Calculated properties

Task: estimate the rev-vdW-DF2 result for the surface reaction CCHCHCHC(a) → CHCHC(a) + CHC(a) over Al-terminated TiAl(110) (γ phase) (remark: a much lower path may exist).
Answer: C···C distance in the TS, breaking bond 2.06 Å, rigid-slab imaginary frequency at the first-order saddle point, given as a positive number 295 1/cm, transition-state net Bader charge of the adsorbate -4.59 e and E_ZPE(TS) − E_ZPE(IS) -0.09 eV

Q: What does rev-vdW-DF2 give for the reaction cyclo[C(C(C)(CH2))CCC(CH2)CHCH]* → cyclo[C(CC)CCC(CH2)CHCH]* + CH2* on Ru(10-15)?
A: The C···C distance in the TS, breaking bond is 2.13 Å, the rigid-slab imaginary frequency at the first-order saddle point, given as a positive number is 383 1/cm, the transition-state net Bader charge of the adsorbate is -1.78 e and the E_ZPE(TS) − E_ZPE(IS) is -0.08 eV.